Calculated properties

β-Si3N4(0001) surface with 6.0 NH2 and 6.0 NH groups per nm², Cl atom (bonded to Al; accepting an H bond from N; one of 2 alike) of intact adsorbed AlMeCl2, adsorbed at a surface density of 0.67 × 10¹⁴ per cm² | r2SCAN ΔSCF on r2SCAN+rVV10 geometries (remark: not checked against measurements) | core-level Cl 2p3/2 binding-energy shift (relative to Cl bonded to Al in gaseous AlMeCl2): -2.98 eV | initial-state part of the Cl 2p3/2 shift (relative to Cl bonded to Al in gaseous AlMeCl2): -1.94 eV | final-state (screening) part of the Cl 2p3/2 shift (relative to Cl bonded to Al in gaseous AlMeCl2): -1.04 eV
SiMe3(NMe2) adsorbed on Si(100)-(2×1), with one Cl on each dimer atom, associative (non-dissociative) adsorption at 0.85 nm⁻² | CCSD(T)-corrected RPA+rSE//r2SCAN+rVV10 (remark: not checked against measurements) | electronic adsorption energy ΔE_ads, exothermic negative: -0.49 eV
atomic F adsorbed on GaN(0001), with H on three in four of the top Ga atoms, adsorbate surface density 0.95 × 10¹⁸ m⁻² | HSE06-D3//r2SCAN+rVV10 (remark: not checked against measurements; the program warned about an electronic state; a self-trapped state could be lower; the gap nearly closes, so it's sensitive to the cell and method; the slab has an unscreened polarization field; at best metastable, as a reacted form is lower in r2SCAN+rVV10) | electronic adsorption energy ΔE_ads, exothermic negative: -2.21 eV | binding energy relative to ½ F2 (negative = more stable than ½ F2): -1.43 eV
one Ru atom on free-standing monolayer GaSe with one Se vacancy in the upper face | rev-vdW-DF2 on r2SCAN+rVV10 geometries (remark: the same calculation in r2SCAN+rVV10 missed its lab check) | maximum binding energy over all sites, relative to the free atom (positive = bound): 7.22 eV | most favourable site energy, adatom on the perfect sheet taken as zero: -5.36 eV
amorphous InGaZnO4 of low density (5.24 g/cm³), O atom (neighbours Ga at 1.96 Å (which has 5 O), Zn at 2.00 Å (4 O), In at 2.03 Å (5 O)), defect-free, quenched sample 2, 1 eV broadening, energy scale calibrated to ZnO's measured peak | LAK with a full core hole on r2SCAN geometries (remark: such values missed their lab check; a learned potential made the glass) | X-ray absorption onset E_onset at the O K edge (0.25 Mb criterion): 530.49 eV | centroid energy of the O K-edge absorption spectrum between 528 and 548 eV: 538.65 eV | energy position of peak 1 of 3 in the O K-edge X-ray absorption near-edge structure: 534.2 eV | photon energy of O K-edge absorption peak 2 of 3: 538.6 eV | O K-edge absorption peak energy (3rd of 3 peaks): 540.1 eV
bare (111) face of copper, reaction acetone → C3H5O* + H* (by C-H scission), cell footprint 0.88 nm² | rev-vdW-DF2//r2SCAN+rVV10 (remark: not checked against measurements) | energy of the adsorbed products relative to the separated reactants, with surface annealing: -0.08 eV
NiSi2 (Fm-3m), Cd on Ni's site | r2SCAN (remark: not checked against measurements) | trace of the relaxation volume tensor: 22.8 Å3 | strain derivative of the formation energy under tensile biaxial strain in the (001) plane: -141 meV/% | dE_f/dε (uniaxial stress ∥ [100], tensile ε > 0): -42 meV/%
Mo(110) (clean surface), ordered monolayer of the thiol C8H18S (R-SH → RS* + ½ H2, R = octyl), surface density 3.58 molecules per nm², 1 in each cell | r2SCAN+rVV10 on rev-vdW-DF2 geometries (remark: this kind of calculation missed its lab check; such changes were mostly too negative) | WF shift vs. uncoated substrate: -1.67 eV
silicon substituted for one zirconium atom 4.3 Å beneath the silicon-terminated (021) surface of ZrSi2, axes c < a < b | r2SCAN+rVV10 on rescaled rev-vdW-DF2 geometries (remark: the same calculation in rev-vdW-DF2 missed its lab check on pure metals; reference state: metastable, as a structure with a displaced host atom lies lower) | segregation energy relative to the equivalent site 4.6 Å below the surface (negative if this site is favored): 0.03 eV
gaseous MoMeF3, name: trifluoro(methyl)molybdenum | binary-encounter-Bethe (BEB) theory on Hartree-Fock orbitals with an ωB97M-V threshold (remark: not checked against measurements; Hartree-Fock's electronic state may differ from DFT's) | total EI cross section (70 eV): 9.24 Å² | total EI cross section (100 eV): 9.65 Å² | total EI cross section (200 eV): 8.52 Å² | total EI cross section (500 eV): 5.47 Å² | total EI cross section (1000 eV): 3.44 Å²
zinc-blende InP (F-43m), C on In's site | DD-RSH-CAM (remark: this method missed its lab check on levels) | ZPL position for hole capture by a center of charge 0: 1.07 eV
solid Ga(MeCN)Cl3, molecular crystal, space group P21/c | rev-vdW-DF2 (remark: this method missed its lab check on differences between like compounds) | zero-point energy change on sublimation: -2.2 kJ mol⁻¹
wet chemical oxidation of the Ge-Si bond in SiGe (cluster model Ge(SiH3)(OH)2-SiH3) by aqueous H2SO5, +3 explicit H2O, [preassociated etchant] = 1 M, stepwise oxidation | ωB97M-V/C-PCM//B3LYP-D4 (remark: this method missed its lab check; a lower path may exist; ωB97M-V's barriers for Ge and SiGe are far above those from measured etch rates) | effective activation Gibbs energy at 25 °C (maximum rise above the lowest preceding minimum, reactants included): 93.7 kJ mol⁻¹ | log10 of the pseudo-first-order Eyring rate constant per bond in s⁻¹ at 25 °C and 1 mol/L preassociated etchant: -3.6
reaction Ta((CH3)3CNH)(NH2)* → Ta((CH3)3CN)(NH2)* + H* on N-terminated ε-TaN(10-11) | RPBE//rev-vdW-DF2 (remark: the barrier may be too low, as DFT didn't follow the whole path) | activation energy from the adsorbed reactant: 0.58 eV
nitrogen substituting for oxygen in amorphous indium zinc oxide with In:Zn = 2:1, 4-fold O site, pre-defect distances 1.94/2.03 Å to Zn and 2.19/2.20 Å to In | HSE06 (relaxed in HSE06) (remark: a learned potential made the glass; not checked against measurements, and a related check on crystals missed; one site in one model; the glass itself moved as HSE06 relaxed it) | (+1/-1) transition level above the valence band: 1.44 eV
W (Im-3m), Ge on W's site at the coherent twin boundary on (112) | PBEsol on r2SCAN geometries (remark: not checked against measurements) | E_seg at the site nearest the fault plane, negative for binding: -0.042 eV | minimum segregation energy among sites near the fault, negative if attractive: -0.388 eV
HfOsSi (Ima2, orthorhombic), r2SCAN-optimized geometry with lattice parameters c < a < b | HSE06 + Boltzmann transport with a constant mean free path (remark: not checked against measurements) | transverse orbital magnetoresistance Δρ/ρ at Bλ = 100 T nm (averaged over three axes): 1.8 % | transverse orbital magnetoresistance Δρ/ρ at Bλ = 1000 T nm (averaged over three axes): 39 % | longitudinal Lorentz-force magnetoresistance Δρ/ρ0 (three-axis mean, B × mean free path = 100 T nm): 0.46 % | longitudinal Lorentz-force magnetoresistance Δρ/ρ0 (three-axis mean, B × mean free path = 1000 T nm): 10 %
β-MoB | LAK (remark: not checked against measurements) | specific Sharvin conductance, (001) plane: 1.23 ×10¹⁵ S/m² | specific Sharvin conductance, (100) plane: 0.891 ×10¹⁵ S/m² | specific Sharvin conductance, (010) plane: 0.960 ×10¹⁵ S/m² | specific Sharvin conductance, (110) plane: 0.910 ×10¹⁵ S/m² | specific Sharvin conductance, (101) plane: 1.04 ×10¹⁵ S/m² | specific Sharvin conductance, (011) plane: 1.19 ×10¹⁵ S/m²
adsorbate-free Ir (111) facet, C atom (bonded to H and 2 C; one of 4 alike) of intact adsorbed MgCp2, adsorbed at a surface density of 0.98 × 10¹⁴ per cm² | r2SCAN ΔSCF on r2SCAN+rVV10 geometries (remark: its lab check passed, but had no case like this; partly dissociated, with a bond stretched by over 18%) | binding energy of the C 1s photoemission line (zero at the Fermi level, calibrated using one measured line): 283.82 eV
tetragonal BaTiO3 (P4mm), interstitial Cu | r2SCAN with HSE06 band edges (remark: the perfect host is probably unstable at 0 K; a lower state may be missing; such peaks were too low in GaN) | peak photon energy emitted if electron capture by the +3 charge state is radiative: 1.08 eV
gas-phase dissociative ionization e⁻ + MoCp(CO)2(NO) → MoCp(CO)(NO)⁺ + CO + 2 e⁻ | ωB97M-V//ωB97X-D3(BJ) (remark: not checked against measurements; far from the other functionals; the double hybrid and the other functionals disagree) | 0 K thermochemical limit for the reaction: 8.95 eV
amorphous Al2O3 with 7.2 OH per nm², reaction HfI4 → HfI3* + I*, 1.11 nm² cell | r2SCAN+rVV10 (remark: one patch of a glass that a learned potential made; other bonds change too; the slab has a lower form) | Bader charge of the reacting Al atom at the transition state: 2.55 e | Bader charge of the reacting O atom at the transition state: -1.63 e | Bader charge of the reacting Hf atom at the transition state: 2.40 e | Bader charge of the reacting I atom at the transition state: -0.75 e
gas-phase reaction SiCl3(NHMe) → SiCl3 + NHMe | a collision-limit estimate on CCSD(T)//PBE0-D3(BJ) (remark: not checked against measurements) | upper-bound log10 k(p→∞) at 200 °C, with k in s⁻¹: -29.2 | upper-bound log10 k(p→∞) at 300 °C, with k in s⁻¹: -20.8 | upper-bound log10 k(p→∞) at 400 °C, with k in s⁻¹: -14.9
dissociation step *SiH3SiH2SiH2 → *SiH2SiH2 + *SiH3 on the (111) facet of NiSi terminated by both Ni and Si | r2SCAN+rVV10//rev-vdW-DF2 (remark: not checked against measurements) | reaction energy for separately adsorbed reactants and products: -1.35 eV
an O vacancy with added N near the interface of amorphous Al2O3 on amorphous In3GaZn2O8, 2.6 Å into the amorphous In3GaZn2O8 from interface 1 | TASK (remark: one site in one model; one charge is only metastable; the glass itself may hold the carrier; the same calculation in HSE06 missed its lab check) | defect level (+1/0) above EV of a-In3GaZn2O8: -0.22 eV
reaction AlH(N(CH3)2)2* → AlH(N(CH3)2)* + N(CH3)2* on Al-terminated θ-CuAl2(001) | RPBE//rev-vdW-DF2 | activation energy from the adsorbed reactant: 0.42 eV | Ea,app (from the gas-phase reactant): -0.85 eV
wurtzite Al0.67Sc0.33N(0001) film sandwiched between two Pt(111) electrodes under short-circuit boundary conditions, 8 cation planes thick, ordered alloy with zigzag chains of the rarer cation, at +2% biaxial strain, fcc Pt strained to fit the film, abrupt single-domain model | RPBE on r2SCAN+rVV10 geometries (remark: not checked against measurements) | out-of-plane electric field E_film (negative if opposed to the polarization P): 0.6 MV/cm
surface reaction Al(C2H5)F2* → Al(C2H5)F* + F* on the Al-terminated γ-TiAl(110) surface | RPBE//rev-vdW-DF2 (remark: this method puts whole depositions too far uphill) | reaction energy for separately adsorbed reactants and products: 0.44 eV
clean GaAs(110) slab, Cl atom (in ClMoO2; bonded to Mo) of the adsorbed product of the step MoO2Cl2 → MoO2Cl* + Cl*, adsorbed at a surface density of 0.74 × 10¹⁴ per cm² | HSE06 ΔSCF on r2SCAN+rVV10 geometries (remark: not checked against measurements; the product may have lower forms; less sure, as electrons probably drifted into a level that the hole pulls down) | Cl 2p3/2 XPS chemical shift referenced to the Cl atom bonded to Mo in the free MoO2Cl2 molecule: -2.22 eV
gaseous NiF(acac), name: (acetylacetonato)fluoronickel | ωB97M-V//ωB97X-D3(BJ) (remark: not checked against measurements; a ground state's spin is unsure; spin-contaminated) | adiabatic ionization energy: 8.79 eV
cleavage of hydrogen from surface-bound CH2N, with HCN and H both staying adsorbed, on TaSi2(10-12) terminated by silicon | RPBE//rev-vdW-DF2 (remark: the surface itself rearranges) | activation energy from the adsorbed reactant: 1.52 eV
NiAl(001)/BaTiO3(001)/NiAl(001) capacitor (P4mm film, Ni-terminated electrodes) under short-circuit boundary conditions, thickness 17 cation planes, terminated by TiO2, NiAl in the CsCl structure strained to match the ferroelectric, abrupt junctions, single-domain state | r2SCAN+rVV10 (remark: not checked against measurements) | minimum in-plane principal strain applied to the electrode to match the film (positive for tension): -1.8 % | higher principal epitaxial strain of the electrode on the film (tensile positive): -1.8 %